Simulation summary

r2SCAN gives Sc4Ni2Sn5 [No. 10] an absorption of a small sphere in water (400 to 700 nm) of 14 μm²/μm³ and an absorption of a small sphere in water (700 to 1350 nm) of 4.2 μm²/μm³.
r2SCAN gives La2PdAu2 [No. 12] an absorption of a small sphere in water (400 to 700 nm) of 23 μm²/μm³ and an absorption of a small sphere in water (700 to 1350 nm) of 6.2 μm²/μm³.
r2SCAN gives Ca2Pd5Au2In [No. 127] an absorption of a small sphere in water (400 to 700 nm) of 19 μm²/μm³ and an absorption of a small sphere in water (700 to 1350 nm) of 7.0 μm²/μm³.
r2SCAN gives WPt4Cu [No. 12] an absorption of a small sphere in water (400 to 700 nm) of 11 μm²/μm³ and an absorption of a small sphere in water (700 to 1350 nm) of 3.2 μm²/μm³.